Computed values

A Ru_{Ti} center in tetragonal strontium titanate (charge -1, spin 1/2, about C4h symmetry, nucleus: Ru with 6 O at 1.99 to 2.03 Å, part of the defect and with the most spin) was studied in r2SCAN on HSE06 geometries (remark: transition-metal guests' couplings missed their lab check; some of the distortion may be the host's own; the orbital term is left out, and may be large), where its ¹⁰¹Ru Fermi-contact hyperfine parameter equals 82.7 MHz and its ¹⁰¹Ru anisotropic hyperfine constant b (A∥ = a + 2b) equals 30.7 MHz.

A Ru_{Al} center in 2H-aluminum nitride (charge -2, spin 3/2, about C3v symmetry, nucleus: Ru with 4 N at 2.16 to 2.21 Å, part of the defect and with the most spin) was studied in DD-PBE0 on HSE06 geometries (remark: transition-metal guests' couplings missed their lab check; the orbital term is left out, and may be large), where its ¹⁰¹Ru Fermi-contact hyperfine parameter equals 51.8 MHz and its ¹⁰¹Ru anisotropic hyperfine constant b (A∥ = a + 2b) equals -2.84 MHz.